{"compound": "3R-CuFeO2", "system": "start: r²SCAN+U", "method": "spin-polarised G₀W₀@r²SCAN+U (with r²SCAN+U's spin-orbit coupling added)", "SOC-corrected offset of the lowest empty d level above the CBM in one-shot GW starting from r2SCAN+U [eV]": 0.00}
{"compound": "CaCuPt2O6", "space_group": "Cmmm, orthorhombic", "system": "start: r²SCAN+U", "method": "spin-polarised G₀W₀@r²SCAN+U (with r²SCAN+U's spin-orbit coupling added)", "SOC-corrected offset of the lowest empty d level above the CBM in one-shot GW starting from r2SCAN+U [eV]": 0.00}